DFT results

crystal, space group, case, method, result
W₂TaCN₂, No. 187, -, PBEsol, ρλ perpendicular to the c-axis 12.01 10⁻¹⁶ Ω m²; ρλ figure of merit for c-axis transport 12.79 10⁻¹⁶ Ω m²; Poisson's ratio from the Hill-averaged bulk and shear moduli 0.236; polycrystalline longitudinal elastic wave velocity vl 6.793 km s⁻¹; transverse wave speed cT in a polycrystalline solid 3.992 km s⁻¹; Debye temperature from elastic constants 605.4 K
fcc aluminum, -, "+1.6% biaxial strain parallel to (111), zero out-of-plane strain", PBEsol, ρλ perpendicular to the c-axis 4.929 10⁻¹⁶ Ω m²; ρλ figure of merit for c-axis transport 5.043 10⁻¹⁶ Ω m²; total energy per atom referenced to zero strain 4.537 meV per atom; average in-plane stress (tensile positive) 2.775 GPa
MoP, P-6m2, -, AM05, ρλ perpendicular to the c-axis 12.25 10⁻¹⁶ Ω m²; ρλ figure of merit for c-axis transport 8.821 10⁻¹⁶ Ω m²
Pt2Si, I4/mmm, -1.5% biaxial strain in the (001) plane, PBEsol, ρλ perpendicular to the c-axis 15.96 10⁻¹⁶ Ω m²; ρλ figure of merit for c-axis transport 6.435 10⁻¹⁶ Ω m²; total energy per atom referenced to zero strain 8.299 meV per atom; average in-plane stress (tensile positive) -5.761 GPa
AgTa₂, No. 164, keeping the Mo₂Ag lattice, PBEsol, ρλ perpendicular to the c-axis 10.33 10⁻¹⁶ Ω m²; ρλ figure of merit for c-axis transport 4.791 10⁻¹⁶ Ω m²
tetragonal hafnium dihydride, -, -0.8% biaxial strain parallel to (001), r2SCAN, ρλ perpendicular to the c-axis 19.09 10⁻¹⁶ Ω m²; ρλ figure of merit for c-axis transport 17.85 10⁻¹⁶ Ω m²; total energy per atom referenced to zero strain 0.805 meV per atom; average in-plane stress (tensile positive) -1.710 GPa
ZrNb₂CN₂, No. 156, -, PBEsol, ρλ perpendicular to the c-axis 6.914 10⁻¹⁶ Ω m²; ρλ figure of merit for c-axis transport 7.594 10⁻¹⁶ Ω m²; Poisson's ratio from the Hill-averaged bulk and shear moduli 0.265; polycrystalline longitudinal elastic wave velocity vl 8.168 km s⁻¹; transverse wave speed cT in a polycrystalline solid 4.620 km s⁻¹; Debye temperature from elastic constants 685.1 K
copper, No. 225, uniaxial strain ε = +1% along [111], LDA (VWN), ρλ perpendicular to the c-axis 6.531 10⁻¹⁶ Ω m²; ρλ figure of merit for c-axis transport 6.566 10⁻¹⁶ Ω m²